Calculated properties

HSE06//r²SCAN+rVV10 gives a rearranged form of amorphous Ta2O5 with OH, after adsorbing 6.3 HCl per nm² (1.27 nm² cell) (remark: a rebuilt layer, which a real surface needn't reach; one patch of a glass that a learned potential made; the starting surface has a lower form) a valence band edge of the top half of the slab, referenced to the vacuum level of -8.09 eV and a CBM of the slab's upper half vs. vacuum of -4.23 eV.
r²SCAN+rVV10 gives the 4H-SiC(000-1) surface with every top-layer C capped by one H, after 1.0 H per nm² are exchanged for I (A = 0.98 nm² per surface cell) (remark: on the hexagonally stacked one of this polytype's two terraces; this method missed its lab check on level shifts) a valence band edge of the top half of the slab, referenced to the vacuum level of -4.57 eV and a CBM of the slab's upper half vs. vacuum of -1.95 eV.
HSE06//r²SCAN+rVV10 predicts that amorphous Si2N2O with 1.7 NH2, 3.4 OH and 3.4 NH per nm², after adsorbing 6.8 HCl per nm² (1.18 nm² cell) (remark: a rebuilt layer, which a real surface needn't reach; one patch of a glass that a learned potential made; the starting surface has a lower form) has a valence band edge of the top half of the slab, referenced to the vacuum level of -7.38 eV and a CBM of the slab's upper half vs. vacuum of -1.78 eV.
HSE06//r²SCAN+rVV10 predicts that Ge(111) bearing one H per top Ge atom, following adsorption of 4.8 H per nm² (A = 1.25 nm² per surface cell) (remark: a rebuilt layer, which a real surface needn't reach; r2SCAN+rVV10 missed its lab check on level shifts) has a valence band edge of the top half of the slab, referenced to the vacuum level of -4.80 eV and a CBM of the slab's upper half vs. vacuum of -3.51 eV.
r²SCAN+rVV10 gives HBr-dosed m-WO3(001), initially clean, at an uptake of 3.7 HBr nm⁻² (A = 1.08 nm² per surface cell) a valence band edge of the top half of the slab, referenced to the vacuum level of -7.69 eV and a CBM of the slab's upper half vs. vacuum of -6.62 eV.